Simulation summary

Formula; System; Functional; Remark; Result
freestanding HfO₂ membrane with (1̄11) faces and 6 cation layers, derived from the monoclinic P21/c polymorph; with 2 H2O taken up on each face, doped with 1 Si for Hf per 44 Å² cell, dopants in the middle layers; PBEsol on r2SCAN+rVV10 geometries; not checked against measurements; Si dopant formation energy with α-cristobalite as the source and m-HfO₂ as the sink 1.884 eV per Si
freestanding (110)-oriented rutile TiO₂ (P42/mnm) film 6 cation layers thick; 2×1 cell, bare, doped with 1 Si for Ti per 38 Å² cell, dopants in the second cation layer; one-shot HSE06 on r2SCAN+rVV10 orbitals and geometries; not checked against measurements; solution energy (taking up α-cristobalite and giving off rutile TiO2) 1.351 eV per Si
a free-standing (001) film of 6 cation layers cut from monoclinic (P21/c) ZrO2; 2×1 cell, bare, doped with 1 Si for Zr per 54 Å² cell, dopants in the second cation layer; PBEsol on r2SCAN+rVV10 geometries; not checked against measurements; "Si dopant formation energy with α-cristobalite as the source and m-ZrO₂ as the sink 0.811 eV per Si; change in E_vac(dopant side) − E_vac(far side) due to doping -0.24 eV"